{"compound": "monoclinic (P21/c) HfO2 with Se on 6.25% of the anion sites", "system": "unstrained Hf32O60Se4 supercell", "method": "DFT (LDA)", "one third of the trace of the static dielectric tensor at fixed strain": 20.4, "minimum principal value of the static relative permittivity tensor at fixed strain": 17.0, "intermediate principal static dielectric constant at constant strain": 21.1, "highest principal static relative permittivity at constant strain": 23.0}
{"compound": "amorphous In-Ga-Zn oxide (In:Ga:Zn = 10:1:1)", "system": "defect-free", "method": "r2SCAN with semicore states", "remark": "such values missed their lab check; a learned potential made the glass", "site-averaged absolute NQCC (C_Q) of O-17, mean across 7 quenched structures [MHz]": 3.09, "mean absolute C_Q(¹⁷O), min. of 7 quenched samples [MHz]": 2.94, "largest site-averaged ¹⁷O C_Q magnitude among 7 quenched models [MHz]": 3.31, "1σ inter-sample scatter of the mean ¹⁷O NQCC magnitude, C_Q, over 7 quenched models [MHz]": 0.12, "mean size of the quadrupole coupling C_Q of ⁶⁷Zn, mean over 7 quenched samples [MHz]": 22.3, "minimum mean magnitude of the ⁶⁷Zn nuclear quadrupole coupling constant C_Q over 7 quenched samples [MHz]": 15.8}